Computed values

Calculations on ordered CrW0.5Mo0.5N2 (space group P3m1, No. 156) with DFT (PBEsol) (remark: doubtful) yield a ΔE_f of -0.62 eV atom⁻¹. Calculations on WMo2ReS8 (space group Pmm2, No. 25) (under uniaxial strain of -0.75% in the [001] direction) with PBE+D3(BJ) yield an a-axis lattice constant of 3.142 angstrom, a b lattice parameter of 12.08 angstrom, a lattice parameter c of 5.415 angstrom, a crystallographic density D_x of 6.612 g/cm^3, an average nearest-neighbor distance of 2.392 angstrom and a minimum first-shell coordination distance d_min of S of 2.369 angstrom. With PET-MAD-S 1.6 (machine-learned potential), we obtain for Cs3BiSbCl9 (space group P3m1) a ΔE_f of -1.70 eV atom⁻¹. With DFT-LDA, we obtain for Ni4GeSi3 (space group R3) an average volume per atom of 11.3 Å^3/atom. Calculations on Ag3Cu3N2 (space group P-4m2, No. 115) (under uniaxial strain of +0.75% in the [110] direction) with PET-OMat-S (machine-learned potential) yield a strain-induced change in total energy of 0.123 meV per atom and an axial stress under uniaxial loading (tensile positive) of 0.308 GPa. With WC, we obtain for PbSe (space group Cmcm, No. 63) a calculated E_gap of 0.67 eV. As measured, PbSe (Fm-3m) has a band gap of 0.27 eV (approximate). Calculations on PdNi3Si4 (space group Pm, No. 6) ((001) biaxial strain, ε = -1.5%) with DFT (PBE) yield a DOS within ~0.2 eV of E_F of 0.279 states/eV per atom. With rVV10, we obtain for CdNiCl4 (space group C2/m) (-1.2% uniaxial strain along [010]) a maximum spin magnetic moment on a single atom of 1.494 μ_B, a strain-induced change in total energy of 0.628 meV per atom and an axial stress under uniaxial loading (tensile positive) of -0.750 GPa. With HSE06@PBE, we obtain for SnGe7Se8 (space group Cm) (+2% uniaxial strain along [100]) a calculated smallest direct gap of 1.368 eV. Calculations on HfTiO4 (space group P21/c) (-2% uniaxial strain along [100]) with DFT (PBE) yield a calculated smallest direct gap of 2.230 eV. Calculations on NbSiC2 (space group P63mc, No. 186) with DFT (PBE) yield an average volume per atom of 12.4 Å^3/atom. Calculations on CsLiNb2O6 (space group R3) with DFT (PBE) (remark: doubtful) yield an effective mass of electrons of 2.23 m₀.